Formula & System & Method & Bond length from Pd to the ligand's carboxyl O [Å] & Shortest bond length from Pd to water [Å] & Longest bond length from Pd to water [Å] \\
\hline
aqueous species Pd(C2H3O2)(H2O)3⁺ & square planar, singlet, ligand bound by 1 carboxyl O; ligand, in any protonation state: acetate & B3LYP-D4/C-PCM with no outer waters & 1.993 & 2.030 & 2.073 \\